Simulation summary

r2SCAN+rVV10 run on Rb2TeCl4 [I4/mmm, #139] finished: bulk modulus B_0 = 14 GPa
HSE06 hybrid DFT run on K2Mg3SiP4 [Ibam, #72] finished: calculated minimum direct energy gap = 2.38 eV, ρ_calc = 2.05 g cm⁻³, decomposition energy ΔE_d (compound minus competing phases) = 9 meV/atom